Calculated properties

1. W at the grain boundary of a Σ3 (112)[1-10] symmetric tilt bicrystal of fcc Ir, 1.38 solutes per nm² of boundary: PBEsol (remark: the same calculation in r2SCAN missed its lab check; the solute's site lies off the boundary plane) segregation energy at the most favorable segregation site, referenced to the lowest-energy bulk Ir site (negative means segregation is favorable) 0.08 eV